a-InGaZnO4 at a low density of 5.53 g/cm³, O atom (bonded to 3 Ga; 2.59 Å from the defect) at an O vacancy holding two H (charge +2; as one H on metal and a hydroxyl; the missing O was bonded to 1 In, 1 Ga and 1 Zn; nearest metals Zn at 1.9 Å, In at 2.1 Å, Ga at 2.7 Å, Zn at 3.4 Å and Zn at 3.4 Å) by LAK on r2SCAN geometries (remark: such values missed their lab check; a learned potential made the glass) → ¹⁷O quadrupolar coupling constant C_Q -3.21 MHz